DFT results

Compound & Symmetry & Method & Refractive index at long wavelengths & Electronic permittivity & Refractive index at 589 nm & Birefringence at long wavelengths & Birefringence at 589 nm & Onset of direct absorption at 1 per μm [eV] \\
\hline
Rb4OsO4 & No. 12 & r2SCAN shifted to the HSE06 gap & 1.87 & 3.48 & 1.95 & 0.180 & 0.212 & 2.21 \\